Mg₆SnO₈ (Fm-3m), 300 K | r2SCAN | 3rd-order/2nd-order force ratio in percent for thermal displacements with classical statistics 14 | percentage of the inverse lifetime of heat-carrying phonons due to four-phonon collisions 4 | percentage of lattice thermal conductivity from wave-like tunnelling 6